## La3CoAg (space group C2/m)
r²SCAN results
calculated bandgap: 0.00 eV